Q: What does r²SCAN+rVV10 give for the ZnSe(110)/MgO(100) interface, fit 2?
A: The ideal work of separation is 0.265 J/m2, the shortest nearest-neighbour distance across the interface is 3.09 Å and the interface dipole Δ is 0.317 eV.

Task: estimate the r²SCAN+rVV10 with HSE06 band edges result for I4/mmm BaO2(001) on I-42d CuInS2(110).
Answer: valence-band edge of BaO2 above that of CuInS2 -1.18 eV and conduction-band edge of BaO2 above that of CuInS2 1.49 eV

Task: estimate the r²SCAN+rVV10 result for the PtCoO2(0001)/Ta2AlC(0001) interface.
Answer: ideal work of separation 7.73 J/m2, shortest nearest-neighbour distance across the interface 2.46 Å and ΔΦ (PtCoO2 relative to Ta2AlC) 0.514 eV

Task: estimate the r²SCAN+rVV10 result for the CaTiO3(001)/Si(110) interface.
Answer: ideal work of separation 1.78 J/m2, shortest nearest-neighbour distance across the interface 1.73 Å and interface dipole Δ -1.75 eV

Q: What does r²SCAN+rVV10 give for the KNbO3(010)/CuInS2(110) interface?
A: The ideal work of separation is 0.996 J/m2, the shortest nearest-neighbour distance across the interface is 2.23 Å and the interface dipole Δ is -0.731 eV.

Q: What does r²SCAN+rVV10 give for the Ir3Si(001)/ferroelectric orthorhombic ZrO2(100) interface (remark: this method failed a lab check: work of separation)?
A: The ideal work of separation is 1.79 J/m2.

Task: estimate the r²SCAN+rVV10 result for Fm-3m NaBr(100) on C2/m Ga2O3(100).
Answer: ideal work of separation 0.291 J/m2, shortest nearest-neighbour distance across the interface 2.96 Å and interface dipole Δ -0.367 eV

Q: What does r²SCAN+rVV10 give for the MgCu2(100)/TaMoN(001) interface?
A: The ideal work of separation is 1.79 J/m2, the shortest nearest-neighbour distance across the interface is 2.02 Å and the ΔΦ (MgCu2 relative to TaMoN) is 1.63 eV.

Task: estimate the r²SCAN+rVV10 with HSE06 band edges result for the Ba2SnO4(001)/CsF(100) interface.
Answer: valence-band edge of Ba2SnO4 above that of CsF 2.77 eV and conduction-band edge of Ba2SnO4 above that of CsF -0.158 eV

Q: What does r²SCAN+rVV10 give for the tetragonal MoO2(101)/Sr3V2O8(01-12) interface, fit 3 (remark: this method failed a lab check: work of separation)?
A: The ideal work of separation is 0.926 J/m2.

Q: What does r²SCAN+rVV10 with HSE06 band edges give for the CdTe(110)/SnO2(100) interface, fit 4?
A: The valence-band edge of CdTe above that of SnO2 is 2.53 eV and the conduction-band edge of CdTe above that of SnO2 is 0.966 eV.

Task: estimate the a dielectric-dependent hybrid + SOC result for the NaNbO3/Na0.5K0.5TaO3 heterojunction (substrate: NdGaO3(001)) (remark: this method failed a lab check: barrier for electrons).
Answer: conduction-band edge of Na0.5K0.5TaO3 above that of NaNbO3 0.465 eV

Q: What does r²SCAN+rVV10 give for the MgSe(100)/rhombohedral BaTiO3(11-20) interface?
A: The ideal work of separation is 0.936 J/m2, the shortest nearest-neighbour distance across the interface is 2.02 Å and the interface dipole Δ is 1.33 eV.

Task: estimate the r²SCAN+rVV10 result for Li2O(111) with an Ag(001) overlayer.
Answer: vertical distance across the interface 2.31 Å

Task: estimate the r²SCAN+rVV10 result for the MnO2(110)/CsCl(110) interface.
Answer: ideal work of separation 0.337 J/m2, shortest nearest-neighbour distance across the interface 3.14 Å and interface dipole Δ 1.30 eV

Q: What does r²SCAN+rVV10 give for the TbMg(110)/cubic CdSe(110) interface (remark: this method failed a lab check: work of separation)?
A: The ideal work of separation is 1.78 J/m2.

Task: estimate the r²SCAN with HSE06 band edges result for Eu deposited on InAs(001) (remark: this method failed a lab check: a barrier's change between two contacts on one III–V crystal; this method failed a lab check: a barrier's change between two nitrides or other such compounds on Si or Ge).
Answer: electron injection barrier -0.780 eV and hole injection barrier 1.03 eV

Q: What does r²SCAN+rVV10 give for the CaCN2(11-20)/WSe2(0001) interface?
A: The ideal work of separation is 0.335 J/m2, the shortest nearest-neighbour distance across the interface is 3.19 Å and the interface dipole Δ is -0.0651 eV.

Q: What does r²SCAN+rVV10 give for the ZrGeTe4(010)/SrF2(110) interface?
A: The ideal work of separation is 0.220 J/m2, the shortest nearest-neighbour distance across the interface is 3.03 Å and the interface dipole Δ is 0.299 eV.

Task: estimate the r²SCAN+rVV10 result for the PtSe2(0001)/Nb3Te4(11-20) interface.
Answer: ideal work of separation 0.265 J/m2, shortest nearest-neighbour distance across the interface 2.65 Å and ΔΦ (PtSe2 relative to Nb3Te4) 0.426 eV

Q: What does r²SCAN+rVV10 with HSE06 band edges give for the RbSmSe2(10-11)/Sb2Se3(101) interface (remark: 4f levels left out)?
A: The valence-band edge of RbSmSe2 above that of Sb2Se3 is -0.150 eV and the conduction-band edge of RbSmSe2 above that of Sb2Se3 is 1.02 eV.

Q: What does r²SCAN+rVV10 give for the KZnF3(110)/MgGeAs2(110) interface?
A: The ideal work of separation is 0.953 J/m2, the shortest nearest-neighbour distance across the interface is 1.81 Å and the interface dipole Δ is -0.233 eV.

Q: What does r²SCAN+rVV10 with HSE06 band edges give for the hexagonal GaN(11-20)/Si3Ge(112) [diamond structure (110)] interface?
A: The valence-band edge of GaN above that of Si3Ge is -1.88 eV and the conduction-band edge of GaN above that of Si3Ge is 0.496 eV.

Task: estimate the r²SCAN+rVV10 result for the Sr3SiO(010)/triclinic HfZrO4(001) [baddeleyite (001)] interface.
Answer: ideal work of separation 1.66 J/m2, shortest nearest-neighbour distance across the interface 1.93 Å and interface dipole Δ -0.997 eV